Relaxed structures from a DFT study of interstitial Cu at the Al core of the 30° Shockley partial in AlSb (F-43m)

They can include metastable forms and reference structures, such as a clean host or a free molecule. Learned potentials proposed many of the starting structures, and made any amorphous part.

The defect in the dipole's cell (Al288CuSb288, charge +3), relaxed in r2SCAN:
577
Lattice="23.3494 -21.4254 1.0394 22.1577 21.4254 -0.9375 0 0 17.4789" pbc="T T T"
Sb 13.611 10.247 -0.392
Al 16.153 11.123 -0.259
Al 31.291 11.144 -0.329
Sb 18.725 6.688 -0.211
Sb 26.306 6.675 -0.179
Al 21.253 7.566 -0.177
Al 28.821 7.559 -0.236
Sb 21.225 10.243 -0.192
Sb 28.787 10.231 -0.243
Al 23.75 11.126 -0.189
Sb 16.188 13.807 -0.224
Al 18.724 14.696 -0.157
Al 26.271 14.693 -0.184
Sb 23.867 3.111 -0.09
Al 18.796 4.014 -0.137
Al 26.38 4.003 -0.115
Sb 23.752 13.804 -0.15
Sb 18.797 17.376 -0.056
Sb 26.297 17.37 -0.099
Al 24 0.439 0.041
Al 16.57 0.461 0.05
Al 21.333 18.286 -0.039
Sb 14.114 -0.484 0.138
Al 14.139 -3.165 0.301
Al 29.263 -3.116 0.265
Sb 31.908 -7.563 0.429
Sb 34.461 -3.914 0.416
Al 11.683 -6.863 0.501
Al 34.437 -6.624 0.539
Sb 11.709 -4.234 0.508
Sb 9.133 -7.627 0.641
Al 6.642 -3.144 0.769
Al 37.021 -3.071 0.92
Sb 6.695 -0.452 0.931
Al 4.247 0.493 1.046
Sb 44.898 -0.457 1.17
Al 42.4 0.455 1.245
Sb 4.607 3.148 1.32
Sb 37.187 -0.415 1.401
Al 7.177 4.017 1.394
Sb 7.236 6.696 1.498
Al 37.578 4.097 1.632
Sb 37.622 6.753 1.67
Al 9.788 7.548 1.706
Sb 12.436 3.077 1.827
Sb 35.076 3.261 1.825
Al 32.585 7.625 1.81
Sb 32.566 10.283 1.832
Al 12.34 11.167 1.766
Sb 14.907 6.684 1.871
Sb 30.093 6.681 1.939
Sb 17.427 10.246 1.938
Al 27.527 11.119 1.949
Sb 10.433 -0.665 1.997
Al 14.964 4.007 1.955
Al 30.155 4.007 2.011
Sb 22.521 6.677 2.016
Al 17.443 7.567 1.962
Al 25.041 7.562 2.006
Sb 25.009 10.236 1.993
Al 19.959 11.129 1.991
Sb 19.977 13.81 2.032
Sb 27.518 13.791 1.983
Al 22.504 14.7 2.045
Sb 32.759 -0.462 2.146
Sb 20.071 3.119 2.07
Sb 27.65 3.111 2.071
Al 22.593 4.003 2.083
Sb 22.561 17.379 2.142
Al 25.084 18.287 2.113
Sb 25.304 -0.454 2.219
Al 27.815 0.44 2.181
Al 20.235 0.45 2.245
Sb 17.727 -0.445 2.294
Al 12.818 0.452 2.256
Sb 20.402 -18.291 2.403
Al 22.922 -17.382 2.358
Sb 22.994 -14.708 2.449
Sb 22.926 -4.009 2.378
Al 17.875 -3.118 2.406
Al 25.448 -3.126 2.384
Al 17.976 -13.796 2.514
Al 25.522 -13.817 2.456
Sb 17.979 -11.127 2.541
Sb 25.547 -11.14 2.488
Al 28.08 -10.258 2.535
Al 20.496 -10.242 2.49
Sb 20.471 -7.568 2.471
Sb 28.07 -7.58 2.505
Al 22.992 -6.684 2.453
Sb 15.374 -4.027 2.501
Sb 30.561 -4.013 2.483
Al 33.086 -3.089 2.539
Al 15.419 -6.702 2.553
Al 30.602 -6.692 2.588
Al 10.397 -3.279 2.619
Al 35.058 0.73 2.648
Sb 33.163 -11.18 2.694
Al 12.935 -10.284 2.679
Sb 12.92 -7.622 2.712
Sb 35.714 -7.558 2.75
Al 7.871 -6.751 2.839
Sb 7.883 -4.087 2.903
Al 38.262 -6.707 2.984
Al 8.159 0.464 3.001
Sb 38.324 -4.025 3.076
Al 40.885 -3.143 3.169
Sb 3.079 -0.456 3.239
Al 0.588 0.465 3.305
Sb 41.152 -0.473 3.409
Al 38.656 0.404 3.53
Sb 8.498 3.088 3.563
Sb 38.804 3.104 3.762
Al 11.076 3.914 3.945
Sb 11.071 6.618 3.92
Al 36.366 7.621 3.872
Al 33.867 4.188 4.015
Sb 33.828 6.824 4.003
Al 13.605 7.553 4.032
Sb 13.608 10.249 3.975
Al 31.306 11.145 4.036
Al 28.829 7.573 4.127
Sb 28.794 10.244 4.123
Al 16.146 11.133 4.11
Sb 16.171 13.819 4.142
Sb 16.251 3.117 4.181
Sb 31.425 3.11 4.181
Al 18.786 4.004 4.237
Al 26.381 4.004 4.249
Sb 18.719 6.679 4.161
Sb 26.315 6.678 4.187
Al 21.249 7.563 4.195
Sb 21.227 10.241 4.177
Al 23.752 11.129 4.181
Sb 23.764 13.809 4.219
Al 18.709 14.698 4.216
Al 26.286 14.701 4.185
Al 31.514 0.417 4.338
Sb 23.87 3.114 4.276
Sb 18.77 17.378 4.321
Sb 26.341 17.382 4.268
Al 21.306 18.284 4.335
Sb 29.017 -0.459 4.411
Sb 21.534 -0.448 4.417
Al 24.039 0.443 4.395
Al 16.404 0.453 4.448
Sb 24.165 -18.284 4.54
Al 19.146 -17.391 4.6
Al 26.703 -17.378 4.552
Sb 26.781 -14.703 4.645
Al 21.734 -13.815 4.64
Sb 24.258 -7.574 4.647
Sb 19.147 -4.013 4.587
Sb 26.726 -4.019 4.59
Al 21.657 -3.121 4.553
Al 29.251 -3.122 4.631
Sb 13.875 -0.465 4.565
Sb 19.216 -14.713 4.684
Al 29.321 -13.82 4.713
Sb 21.752 -11.138 4.673
Sb 29.358 -11.138 4.733
Al 24.277 -10.251 4.669
Al 16.721 -10.248 4.736
Sb 16.697 -7.579 4.723
Al 19.21 -6.686 4.657
Al 26.787 -6.695 4.675
Al 14.096 -3.135 4.675
Sb 14.214 -11.151 4.834
Sb 31.914 -7.558 4.794
Sb 34.483 -3.912 4.78
Al 31.898 -10.254 4.854
Al 11.624 -6.69 4.878
Al 34.446 -6.619 4.898
Sb 11.588 -3.994 4.892
Sb 9.127 -7.613 5.009
Al 6.709 -3.15 5.134
Sb 6.972 -0.468 5.242
Al 37.061 -3.104 5.261
Al 35.112 0.723 5.259
Al 4.445 0.461 5.378
Sb 44.822 -0.458 5.566
Al 42.325 0.455 5.648
Sb 37.426 -0.478 5.73
Sb 4.637 3.133 5.68
Al 7.195 4.008 5.744
Sb 7.247 6.69 5.855
Al 37.604 4.091 5.958
Sb 37.631 6.749 6.035
Sb 35.116 3.239 6.144
Al 9.794 7.549 6.068
Al 12.34 11.17 6.134
Sb 12.396 3.052 6.22
Sb 14.894 6.668 6.245
Al 32.576 7.639 6.21
Sb 32.563 10.294 6.216
Al 14.941 3.983 6.334
Al 30.142 4.019 6.341
Sb 30.084 6.692 6.308
Al 17.433 7.559 6.331
Sb 17.422 10.24 6.303
Al 27.527 11.114 6.32
Sb 20.078 3.12 6.437
Sb 27.64 3.114 6.44
Sb 22.524 6.677 6.384
Al 25.044 7.56 6.371
Sb 25.008 10.233 6.361
Al 19.956 11.124 6.358
Sb 19.978 13.805 6.394
Sb 27.514 13.785 6.359
Al 22.506 14.699 6.409
Sb 32.956 -0.394 6.475
Al 22.598 4.003 6.451
Sb 22.566 17.379 6.499
Al 25.09 18.291 6.466
Sb 17.758 -0.451 6.596
Sb 25.266 -0.457 6.611
Al 27.764 0.441 6.579
Al 20.258 0.45 6.578
Al 22.909 -17.381 6.731
Sb 20.385 -18.292 6.775
Sb 22.988 -14.706 6.82
Al 25.516 -13.809 6.827
Sb 20.469 -7.568 6.848
Al 22.989 -6.686 6.827
Sb 15.377 -4.033 6.842
Sb 22.92 -4.011 6.753
Sb 30.583 -3.99 6.842
Al 17.877 -3.122 6.761
Al 25.439 -3.128 6.753
Al 12.663 0.434 6.808
Al 17.981 -13.794 6.88
Sb 17.98 -11.125 6.915
Sb 25.548 -11.132 6.858
Al 20.497 -10.242 6.863
Al 28.082 -10.25 6.906
Sb 28.079 -7.569 6.873
Al 15.425 -6.706 6.909
Al 30.613 -6.674 6.95
Al 33.11 -3.044 6.879
Al 12.934 -10.284 7.016
Sb 12.923 -7.625 7.008
Sb 33.165 -11.18 7.06
Sb 35.709 -7.557 7.119
Al 7.867 -6.762 7.218
Al 10.372 -3.274 7.194
Sb 7.862 -4.102 7.311
Al 38.254 -6.705 7.362
Sb 38.305 -4.021 7.468
Sb 3.123 -0.449 7.532
Al 40.862 -3.134 7.551
Al 0.625 0.466 7.623
Al 8 0.492 7.557
Sb 10.367 -0.658 7.811
Sb 41.061 -0.457 7.829
Al 38.561 0.483 7.961
Sb 8.46 3.119 7.954
Sb 38.786 3.154 8.141
Al 36.363 7.625 8.234
Al 11.054 3.93 8.328
Al 33.86 4.074 8.344
Sb 11.062 6.629 8.292
Sb 13.608 10.253 8.343
Sb 33.852 6.74 8.359
Al 13.6 7.556 8.403
Al 31.291 11.145 8.411
Sb 16.272 3.118 8.547
Sb 31.386 3.146 8.534
Sb 18.726 6.688 8.529
Al 28.819 7.562 8.501
Sb 21.226 10.243 8.547
Sb 28.787 10.233 8.496
Al 16.15 11.127 8.478
Sb 16.182 13.812 8.505
Al 31.591 0.486 8.598
Sb 23.866 3.111 8.649
Al 18.796 4.015 8.602
Al 26.379 4.003 8.621
Sb 26.305 6.675 8.56
Al 21.254 7.566 8.563
Al 23.75 11.126 8.55
Sb 23.752 13.804 8.589
Al 18.72 14.696 8.581
Al 26.271 14.692 8.555
Sb 26.297 17.369 8.641
Sb 29.09 -0.446 8.743
Sb 18.789 17.377 8.677
Al 21.328 18.286 8.699
Sb 21.485 -0.447 8.8
Al 23.997 0.439 8.78
Al 16.57 0.461 8.789
Sb 24.173 -18.284 8.9
Al 26.712 -17.382 8.907
Al 21.644 -3.12 8.925
Sb 14.115 -0.483 8.878
Al 19.146 -17.384 8.975
Sb 26.784 -14.706 9.005
Al 21.735 -13.814 9.012
Sb 21.756 -11.137 9.043
Al 24.281 -10.249 9.04
Sb 24.266 -7.572 9.017
Al 19.195 -6.684 9.029
Al 26.794 -6.689 9.043
Sb 19.13 -4.008 8.96
Sb 26.731 -4.012 8.954
Al 14.139 -3.164 9.041
Al 29.254 -3.114 8.98
Sb 19.215 -14.708 9.055
Al 29.327 -13.832 9.075
Sb 29.358 -11.146 9.1
Al 16.709 -10.248 9.106
Sb 16.68 -7.576 9.097
Sb 34.452 -3.917 9.142
Sb 14.192 -11.133 9.203
Al 31.897 -10.26 9.22
Sb 31.906 -7.563 9.161
Al 11.684 -6.863 9.242
Sb 11.709 -4.233 9.248
Al 34.433 -6.622 9.263
Sb 9.133 -7.626 9.381
Al 6.643 -3.145 9.508
Al 37.006 -3.08 9.633
Sb 6.695 -0.452 9.671
Al 4.247 0.493 9.787
Sb 44.896 -0.458 9.912
Al 42.397 0.454 9.981
Sb 37.189 -0.419 10.088
Sb 4.607 3.149 10.06
Al 7.177 4.018 10.134
Sb 7.236 6.697 10.237
Al 37.581 4.09 10.355
Sb 37.623 6.748 10.404
Al 9.789 7.549 10.445
Sb 35.071 3.276 10.546
Al 32.584 7.627 10.548
Al 12.34 11.167 10.506
Sb 12.437 3.078 10.567
Sb 14.907 6.685 10.609
Sb 32.566 10.285 10.573
Sb 10.433 -0.665 10.736
Al 14.964 4.007 10.694
Al 30.15 4.015 10.74
Sb 30.091 6.688 10.679
Al 17.443 7.568 10.7
Al 25.042 7.561 10.745
Sb 17.427 10.248 10.675
Sb 25.009 10.236 10.732
Al 19.959 11.13 10.73
Al 27.527 11.118 10.69
Sb 27.518 13.791 10.723
Sb 32.743 -0.445 10.832
Sb 20.072 3.119 10.81
Sb 27.648 3.114 10.81
Al 22.593 4.003 10.822
Sb 22.521 6.677 10.756
Sb 19.977 13.81 10.769
Al 22.504 14.7 10.783
Al 27.806 0.442 10.916
Sb 22.559 17.38 10.88
Al 25.083 18.287 10.851
Sb 25.297 -0.454 10.96
Sb 17.728 -0.445 11.034
Al 12.818 0.452 10.995
Al 20.235 0.45 10.986
Sb 20.399 -18.293 11.139
Al 22.92 -17.383 11.097
Sb 22.925 -4.01 11.117
Al 17.875 -3.118 11.146
Al 25.445 -3.125 11.12
Sb 22.993 -14.709 11.188
Al 25.522 -13.817 11.195
Sb 25.547 -11.14 11.228
Al 20.496 -10.243 11.229
Sb 20.471 -7.569 11.21
Sb 28.072 -7.579 11.245
Al 22.991 -6.684 11.193
Sb 15.374 -4.027 11.241
Sb 30.537 -4.013 11.209
Al 33.044 -3.068 11.223
Al 17.976 -13.797 11.251
Sb 17.979 -11.128 11.28
Al 28.08 -10.258 11.274
Al 15.419 -6.702 11.293
Al 30.604 -6.691 11.319
Al 35.059 0.727 11.292
Sb 33.163 -11.178 11.432
Al 12.935 -10.283 11.419
Al 10.398 -3.278 11.359
Sb 12.92 -7.622 11.452
Sb 35.715 -7.552 11.481
Al 7.872 -6.751 11.579
Sb 7.883 -4.087 11.643
Al 38.266 -6.714 11.722
Al 8.16 0.464 11.741
Sb 38.324 -4.026 11.79
Al 40.89 -3.143 11.908
Sb 3.077 -0.455 11.979
Al 0.585 0.465 12.046
Sb 41.143 -0.472 12.149
Al 38.643 0.403 12.203
Sb 8.498 3.088 12.302
Sb 38.795 3.097 12.497
Al 36.369 7.617 12.607
Al 11.076 3.914 12.685
Al 33.867 4.19 12.743
Sb 11.072 6.618 12.659
Sb 33.83 6.825 12.741
Sb 13.61 10.248 12.713
Al 13.606 7.551 12.771
Al 16.149 11.131 12.849
Al 31.306 11.144 12.778
Sb 16.251 3.117 12.92
Sb 31.423 3.121 12.915
Sb 18.719 6.68 12.9
Sb 26.315 6.678 12.928
Al 21.249 7.563 12.934
Al 28.828 7.573 12.869
Sb 21.227 10.241 12.916
Sb 28.794 10.244 12.865
Al 23.752 11.129 12.92
Sb 16.175 13.819 12.881
Al 26.286 14.701 12.924
Al 31.505 0.432 13.012
Sb 23.871 3.114 13.016
Al 18.786 4.004 12.976
Al 26.381 4.004 12.989
Sb 23.764 13.809 12.957
Al 18.714 14.698 12.956
Sb 26.341 17.382 13.007
Sb 29.016 -0.455 13.148
Al 24.038 0.443 13.138
Sb 18.772 17.379 13.061
Al 21.308 18.285 13.074
Sb 21.534 -0.448 13.159
Al 16.404 0.453 13.187
Sb 24.164 -18.283 13.28
Al 19.144 -17.397 13.337
Al 26.703 -17.377 13.291
Sb 19.148 -4.013 13.327
Sb 26.721 -4.019 13.329
Al 21.658 -3.121 13.294
Sb 13.875 -0.465 13.304
Sb 19.213 -14.718 13.421
Sb 26.782 -14.702 13.385
Al 21.732 -13.818 13.379
Sb 21.751 -11.14 13.412
Al 24.276 -10.252 13.408
Sb 24.258 -7.575 13.387
Al 19.209 -6.687 13.397
Al 26.787 -6.695 13.414
Al 14.096 -3.135 13.415
Al 29.242 -3.118 13.362
Al 29.323 -13.818 13.452
Sb 29.36 -11.134 13.473
Al 16.721 -10.249 13.475
Sb 16.697 -7.58 13.463
Sb 31.917 -7.549 13.535
Sb 34.439 -3.931 13.474
Sb 14.215 -11.155 13.573
Al 31.903 -10.253 13.593
Al 11.624 -6.69 13.618
Sb 11.588 -3.994 13.632
Sb 9.127 -7.614 13.75
Al 34.471 -6.678 13.664
Al 6.709 -3.15 13.873
Al 35.137 0.801 13.901
Al 37.139 -3.147 14.011
Sb 6.973 -0.468 13.981
Al 4.446 0.462 14.116
Sb 44.813 -0.457 14.306
Al 42.317 0.461 14.391
Sb 4.637 3.134 14.419
Sb 37.495 -0.463 14.492
Al 7.195 4.008 14.483
Cu 35.15 -1.638 14.564
Sb 7.247 6.69 14.595
Al 37.61 4.087 14.701
Sb 37.63 6.746 14.774
Al 9.794 7.548 14.807
Sb 35.11 3.257 14.891
Al 12.343 11.157 14.877
Sb 12.396 3.052 14.959
Sb 14.894 6.666 14.984
Sb 30.086 6.687 15.05
Al 32.578 7.634 14.952
Sb 17.423 10.239 15.042
Sb 32.564 10.29 14.956
Al 14.941 3.982 15.073
Al 30.142 4.013 15.085
Sb 22.524 6.677 15.124
Al 17.433 7.558 15.07
Al 25.044 7.56 15.112
Sb 25.008 10.234 15.101
Al 19.957 11.124 15.098
Al 27.526 11.114 15.06
Sb 19.98 13.804 15.135
Sb 27.513 13.785 15.099
Al 22.507 14.699 15.148
Sb 32.907 -0.385 15.192
Sb 20.078 3.12 15.177
Sb 27.64 3.114 15.181
Al 22.598 4.004 15.191
Sb 22.568 17.379 15.237
Al 25.091 18.291 15.205
Sb 17.758 -0.451 15.336
Al 27.772 0.444 15.323
Al 20.258 0.45 15.318
Sb 25.273 -0.457 15.352
Sb 20.382 -18.289 15.516
Al 22.908 -17.381 15.471
Sb 22.922 -4.011 15.494
Al 17.877 -3.123 15.5
Al 25.442 -3.127 15.498
Al 12.663 0.434 15.547
Sb 22.987 -14.706 15.559
Al 17.981 -13.797 15.619
Al 25.516 -13.81 15.567
Sb 25.547 -11.133 15.597
Al 28.082 -10.251 15.647
Al 20.497 -10.243 15.602
Sb 20.469 -7.569 15.587
Sb 28.078 -7.57 15.613
Al 15.425 -6.707 15.648
Al 22.989 -6.686 15.567
Sb 15.377 -4.033 15.581
Sb 30.558 -3.998 15.582
Al 33.082 -3.082 15.641
Sb 17.979 -11.128 15.654
Sb 12.922 -7.626 15.747
Al 30.614 -6.683 15.698
Sb 33.165 -11.179 15.801
Al 12.934 -10.287 15.754
Sb 35.726 -7.566 15.884
Al 10.372 -3.274 15.934
Al 7.866 -6.762 15.958
Sb 7.861 -4.101 16.05
Al 38.273 -6.714 16.11
Sb 38.327 -4.03 16.238
Al 40.879 -3.131 16.298
Sb 3.123 -0.448 16.27
Al 8.001 0.492 16.296
Al 0.625 0.467 16.36
Sb 10.367 -0.658 16.55
Sb 41.051 -0.451 16.572
Sb 8.46 3.119 16.693
Al 38.557 0.504 16.784
Sb 38.786 3.17 16.894
Sb 11.062 6.628 17.032
Al 36.365 7.622 16.976
Al 11.053 3.929 17.067
Al 33.858 4.065 17.116
Sb 33.854 6.732 17.099
Al 13.601 7.552 17.143
Sb 16.272 3.117 17.286
Sb 31.388 3.132 17.277
Al 31.615 0.475 17.416
Sb 21.488 -0.447 17.539
Sb 29.106 -0.449 17.482
Sb 24.173 -18.283 17.639
Al 26.712 -17.381 17.646
Al 19.151 -17.38 17.72
Sb 26.785 -14.706 17.745
Sb 19.13 -4.008 17.699
Sb 26.737 -4.011 17.698
Al 21.644 -3.12 17.665
Sb 19.216 -14.705 17.796
Al 21.736 -13.812 17.752
Al 29.328 -13.832 17.815
Sb 21.757 -11.136 17.783
Sb 29.359 -11.146 17.84
Al 16.708 -10.249 17.846
Al 24.281 -10.248 17.78
Sb 16.68 -7.577 17.836
Sb 24.266 -7.571 17.756
Al 19.195 -6.684 17.768
Al 26.794 -6.689 17.784
Sb 14.191 -11.135 17.942
Al 31.898 -10.26 17.963
